DFT results

a free-standing HfO2 slab (parent phase: polar orthorhombic Pca21, orientation: (111), cation layers: 5) (polar axis c, at +3% biaxial strain, with 1 × (OH⁻ added on the positive face and H⁺ added on the negative face) per 48 Å² cell) was studied in r²SCAN+rVV10 (remark: not checked against measurements), where its average cation–OH bond length for 2-fold coordinated OH on the negative polar surface equals 2.21 angstrom and its mean Bader charge of μ_2-OH on the face at the negative end of the polarization equals -0.71 e.
The reaction MoCl5 → MoCl4* + Cl* at a full inhibitor layer of methanethiol (bound by MeSH → CH3S* + ½ H2; 7.8 per nm²) on clean (110) facet of Mo (1.54 nm² cell) was studied in r²SCAN+rVV10 (remark: an unconfirmed saddle), where its atoms-in-molecules (AIM) charge of the reacting Cl atom at the transition state equals -0.66 e.
A neutral P atom on Si's site in clean Si(001)-2×1 with its top two layers of Ge (2.36 nm² cell) was studied in r²SCAN+rVV10, where its mean length of the P atom's bonds to the host (in the third atomic layer (between the dimer rows)) equals 2.38 Å, its mean length of the P atom's bonds to the host (in the third atomic layer (under a dimer row)) equals 2.34 Å, its mean length of the P atom's bonds to the host (in the fourth atomic layer (between the dimer rows)) equals 2.35 Å, its mean length of the P atom's bonds to the host (in the fourth atomic layer (under a dimer row)) equals 2.32 Å, its d_avg of the P–host bonds with P in atomic layer 6 equals 2.34 angstrom and its mean length of the P atom's bonds to the host (in the ninth atomic layer) equals 2.34 Å.
Within DFT-HSE06, an N vacancy in a stack of orthorhombic Hf0.5Zr0.5O2 between TiN(111) electrodes (3.5 Å inside the electrode from interface 1, at a site bonded to 6 Ti, 6.3×10¹³ per cm²) (remark: one site in one model; the oxide holds a little charge at the Fermi level; run without spin; only its sign was checked against measurements) is found to have a change in the barrier to electrons at the gate electrode (positive when the effective work function goes up) of 0.03 eV.
the gas-phase reaction Se(NCO)2 → Se(NCO) + NCO was studied in a collision-limit estimate on r²SCAN-D4//PBE0-D3(BJ) (remark: not checked against measurements), where its maximum possible log10 k∞ at 200 °C, k∞ in s⁻¹ equals -8.6, its maximum possible log10 k∞ at 300 °C, k∞ in s⁻¹ equals -3.9 and its maximum possible log10 k∞ at 400 °C, k∞ in s⁻¹ equals -0.6.
Within ωB97X-D3(BJ), the B(CH3)3 + HCl → BCl(CH3)2 + CH4 protolysis transition state in the gas phase (singlet path) is found to have an unsigned imaginary frequency νi of 1002 cm-1, a B–H bond length (additional bond between the reactants) of 1.48 angstrom, a Mayer bond order of the additional B–H bond between the two reactants of 0.16 and a Hirshfeld fragment charge (first reactant) of 0.04 e.
Within HSE06 (relaxed in HSE06), one extra H2O molecule (intact or dissociated into two OH groups) in amorphous In-Ga-Zn-O (In:Ga:Zn = 3:1:2) (at a site beside a void where it rests at charge 0 as two hydroxyls, with O bonded to Zn at 2.06 Å, In at 2.14 Å, and O bonded to Ga at 1.96 Å, In at 2.34 Å, Fermi level at the conduction band minimum, against water vapour) (remark: a learned potential made the glass; not checked against measurements, and a related check on crystals missed; without dispersion; one site in one model) is found to have a ΔEf (charge 0) of -0.74 eV.
Within DFT-r2SCAN, titanium at the coincidence-site-lattice interface between rhodium (111) and titanium-terminated TiN(111) (one solute atom per 1.00 nm², matched at 16:13 surface cells, rotated by 13.9°, TiN strained by -0.4% and -0.4%) (remark: not checked against measurements; an idealized interface, with no sites tried inside the TiN; the conductor would break within itself first) is found to have a free-surface segregation energy of a solute from a substitutional site in bulk Rh to the Rh fracture surface (negative if bound) of -0.32 eV.
an isolated pair of neutral Tc and Lu atoms (lowest electronic state found, relative to the separate atoms) was studied in scalar-relativistic r²SCAN (remark: not checked against measurements; r2SCAN's free Tc atom has a configuration that isn't the lowest in CCSD(T)), where its interaction energy at a separation of 1.1 Å equals 121.3 eV, its interaction energy at a separation of 1.2 Å equals 72.35 eV, its interaction energy at a separation of 1.3 Å equals 42.61 eV, its interaction energy at a separation of 1.4 Å equals 24.34 eV, its interaction energy at a separation of 1.5 Å equals 13.22 eV and its interaction energy at a separation of 1.6 Å equals 6.633 eV.
The zinc interstitial in B-Ta2O5 was studied in DFT-HSE06 (remark: this charge state isn't settled), where its shortest Zn–O bond length, q = +2 equals 1.94 angstrom.
A Zn atom (neighbours O at 1.94, 1.95, 1.95 and 2.22 Å; nearest metal In at 2.92 Å; 4.21 Å from the defect) at an O vacancy (charge +1; the missing O was bonded to 2 Ga and 2 Zn; nearest metals Ga at 1.6 Å, Zn at 1.9 Å, Zn at 2.4 Å, Ga at 2.4 Å and Zn at 3.5 Å) in a-InGaZnO4 was studied in HSE06 on r²SCAN geometries (remark: not checked against measurements; a learned potential made the glass; the isotropic part lacks core polarization; this form is never the stable one in HSE06), where its isotropic ⁶⁷Zn hyperfine coupling constant equals 10.3 MHz, its smallest-magnitude principal value of the ⁶⁷Zn hyperfine tensor equals 9.6 MHz, its intermediate-magnitude ⁶⁷Zn A-tensor principal component equals 9.7 MHz and its largest-magnitude ⁶⁷Zn A-tensor principal component equals 11.5 MHz.
CHCCCH2CHCO(ads) → CHCH2CCCH(ads) + CO(ads) on Rh(211) was studied in rev-vdW-DF2 (remark: this method missed its lab check), where its transition-state energy relative to the adsorbed reactant equals 0.43 eV.
the fragmentation of gaseous SiH(OSiH3) into SiH and SiH3O⁻ upon electron capture was studied in ωB97M-V//ωB97X-D3(BJ) (remark: not checked against measurements), where its thermochemical threshold at 0 K equals 2.15 eV.
An H atom (of a hydroxyl; nearest O at 1.002 and 1.61 Å; its O has Zn at 2.14 Å (which has 4 O), In at 2.20 Å (6 O), In at 2.40 Å (6 O)) at interstitial H (charge -1; as a hydroxyl; nearest metals In at 2.2 Å, Zn at 2.4 Å, Zn at 2.5 Å, In at 2.5 Å and In at 2.9 Å) in amorphous multicomponent oxide with In, Ga and Zn cations in a mole ratio of 5:1:6 was studied in DFT-r2SCAN (remark: such values missed their lab check, which had only other elements; a learned potential made the glass; metals trap two of the electrons, and in HSE06 such forms are almost never as stable as charge +1; includes a lasting rearrangement of the glass), where its ²H quadrupole coupling constant C_Q equals 0.185 MHz and its quadrupolar asymmetry parameter ηQ equals 0.10.
Within HSE06-D3(BJ)//r²SCAN+rVV10, the etch step (*Ge)GeF3 + HF(g) → *GeH + GeF4(g) (HF breaking the last Ge-Ge back bond; once the site has reacted with 2 F2) on Ge(100)(2×1) with two F atoms per dimer (one on each Ge) (1.28 nm² cell) (remark: not checked against measurements) is found to have an E_ads of the reactant (negative if bound) of -0.51 eV.
Within transition-state theory on r²SCAN+rVV10, HfCl4 adsorbed on a full inhibitor layer of 1,2,4-triazole (bound by triazole → C2H2N3* + ½ H2; 5.4 per nm²) on bare Cu(111) (1.48 nm² cell, gas at 10 Pa) (remark: not checked against measurements; with estimated vibrations) is found to have a base-10 logarithm of the equilibrium fractional coverage of the intact adsorbate at 250 °C, without reactions of 0.0.
Within DFT-r2SCAN, the coincidence interface of Al(111) with Ti(0001) (matched at 13:12 surface cells, rotated by 16.1°, Ti strained by 0.2% and 0.2%) (remark: not checked against measurements; an idealized interface; a lower structure may exist; the misfit has moved into the conductor) is found to have a W_sep, cleavage plane in Al behind its interfacial layer of 1.95 J/m^2.
A platinum substitutional on titanium in rutile (TiO2) was studied in DFT-r2SCAN (remark: the spin is unsure), where its no. of unpaired electrons for defect charge +2 equals 2, its no. of unpaired electrons for defect charge +1 equals 1, its no. of unpaired electrons for defect charge 0 equals 0.0, its no. of unpaired electrons for defect charge -1 equals 1, its no. of unpaired electrons for defect charge -2 equals 0.0 and its Pt site-projected magnetic moment inside the PAW augmentation sphere, defect charge +2 equals 0.57 Bohr magnetons.
RuO4 adsorbed on a full inhibitor layer of aniline (bound by aniline → C6H6N* + ½ H2; 1.9 per nm²), less one molecule per cell, on clean (0001) facet of Ru (1.57 nm² cell, gas at 10 Pa) was studied in transition-state theory on rev-vdW-DF2//r²SCAN+rVV10 (remark: not checked against measurements; with estimated vibrations), where its base-10 logarithm of the equilibrium fractional coverage of the intact adsorbate at 250 °C, without reactions equals 0.0.
the reaction Ta(CH3O)2(NH)* + H* → Ta(CH3O)(NH)* + CH3OH* on N-terminated ε-TaN(10-11) was studied in optB88-vdW//rev-vdW-DF2 (remark: the same calculation in rev-vdW-DF2 missed its lab check; the saddle is only one stage's, and another may be higher; DFT didn't follow the whole path), where its Ea relative to separately adsorbed reactants equals 3.02 eV.
a free-standing Hf0.5Zr0.5O2 slab (parent phase: polar orthorhombic Pca21, orientation: (111), cation layers: 5) (polar axis c, Hf and Zr in alternate planes, 1×2 cell, with 1 × (OH⁻ added on the positive face and H⁺ added on the negative face) per 91 Å² cell) was studied in r²SCAN on r²SCAN+rVV10 geometries (remark: not checked against measurements; sensitive to the arrangement of H), where its vacuum level step across the film (positive-polarization side minus negative-polarization side) equals -0.71 eV.
an isolated pair of neutral I and Hf atoms (lowest electronic state found, spin-unrestricted) was studied in scalar-relativistic r²SCAN, where its excess of α over β electrons at an interatomic distance of 0.5 Å equals 1, its excess of α over β electrons at an interatomic distance of 0.6 Å equals 1, its excess of α over β electrons at an interatomic distance of 0.7 Å equals 1, its excess of α over β electrons at an interatomic distance of 0.8 Å equals 1, its excess of α over β electrons at an interatomic distance of 0.9 Å equals 1 and its excess of α over β electrons at an interatomic distance of 1 Å equals 1.
an α-phase In2Se3 monolayer (at +1% biaxial strain, relaxed from a polar start, fourfold metal below and sixfold above) was studied in r²SCAN+rVV10 (remark: not checked against measurements), where its lattice constant a equals 4.071 angstrom, its thickness between the outermost atomic planes equals 6.70 angstrom, its height of the middle anion above the metals' mean equals 0.418 Å, its out-of-plane polarization P_2D (positive upward) equals -11.89 pC/m, its electrostatic potential step ΔV (upper minus lower vacuum) equals -1.343 V and its mean in-plane 2D stress (positive if tensile) equals 1.01 N/m.
A full inhibitor layer of hexafluoroacetylacetone (enol) (bound by Hhfac + OH* → C5HO2F6* + H2O) on a-Al2O3 (7.2 OH/nm²) (1.11 nm² cell, 2.7 molecules per nm²) was studied in HSE06-D3(BJ)//r²SCAN+rVV10 (remark: r2SCAN+rVV10 missed its lab check on layers' densities and losses; one patch of a glass that a learned potential made; the slab has a lower form), where its mean energy of reaction per molecule equals -0.45 eV and its reaction energy of putting back the most weakly held molecule equals 0.47 eV.